First-principles data

| Compound | Symmetry | Method | Remark | Energy of formation [eV/atom] | lab value |
|---|---|---|---|---|---|
| NbMo2 intermetallic | No. 63 | OFR2 | - | -0.1 | - |
| Au3S3SeV | No. 160 | PBEsol | - | -0.3 | - |
| BaAl2S4 | I422 | PBEsol+SOC | - | -1.5 | - |
| Ca4IrN4Rh2Ru | No. 69 | r²SCAN+SOC | - | -0.7 | - |
| Sc6Zn2Al3In intermetallic | No. 107 | PBEsol | - | -0.4 | - |
| HfN2O4TiY2 | No. 5 | r2SCAN | - | -3.0 | - |
| calcium aluminum carbide CaAl2C2 | No. 164 | r2SCAN | - | -0.4 | - |
| calcium gallium germanide Ca2Ga3Ge | No. 8 | HSE06 | - | -0.5 | - |
| Mn2CoAl3 intermetallic | No. 123 | WC | doubtful: it includes the strain energy of another functional's geometry | -0.4 | - |
| RbTaOIBr3 | P1 | rVV10 | - | -1.8 | - |
| As2MgO6 | No. 12 | PBEsol | - | -1.5 | - |
| Ni2PtPd | P4/mmm | MACE-MPA-0 (machine-learned potential) | - | 0.0 | - |
| C3GeSi6Sn2 | No. 42 | PBEsol | - | 0.4 | - |
| zirconium molybdenum nitride ZrMoN2 | No. 187 | BLYP | doubtful: it includes the strain energy of another functional's geometry | -0.9 | - |
| V2Ru2PtAu3 intermetallic | No. 69 | SevenNet-l3i5 (machine-learned potential) | - | 0.1 | - |
| Br3PSr3 | No. 221 | PBEsol | - | -1.9 | - |
| double perovskite Ba2O6SbSc | - | LDA | doubtful: it includes the strain energy of another functional's geometry | -3.0 | - |
| Ge2O8TiZr | No. 71 | WC | doubtful: it includes the strain energy of another functional's geometry | -2.5 | - |
| GaAl3P3Sb | Amm2 | PET-OMat-S (machine-learned potential) | - | -0.4 | - |
| gold iron oxide AuFeO2 | No. 166 | PBEsol | doubtful: it relaxed to a cell whose proportions differ from the given one's by over 8% | -0.8 | - |
| At3Ba4BrH4 | No. 107 | r²SCAN+SOC | - | -1.4 | - |
| BeZnSn2P2As2 | P1 | r²SCAN+SOC | doubtful: it includes the strain energy of another functional's geometry | -0.3 | - |
| Li3As | P63/mmc | PBEsol | - | -0.7 | formation enthalpy = -340 kJ/mol |
| LaIrGa3 intermetallic | No. 107 | PBEsol | - | -0.7 | - |
| titanium platinum silicide TiPt6Si4 | No. 187 | r2SCAN | - | -0.7 | - |
| PdIn2 | R-3m | RPA@r²SCAN | doubtful: it includes the strain energy of another functional's geometry | -0.3 | - |
| AgPd3AuSn | P1 | PET-OMat-S (machine-learned potential) | - | -0.3 | - |
| Cd3SSe4Zn2 | No. 44 | PBEsol | - | -0.6 | - |
| Ca2GeO10Si3 | No. 2 | MACE-MPA-0+D3(BJ) (machine-learned potential) | - | -2.9 | - |
| PdAuAgSn2 intermetallic | No. 156 | r²SCAN+SOC | - | -0.1 | - |
| K2SeSO5 | P1 | LDA | doubtful: it includes the strain energy of another functional's geometry | -1.7 | - |
| calcium gallium oxide CaGa2O4 | No. 63 | r2SCAN | - | -2.4 | - |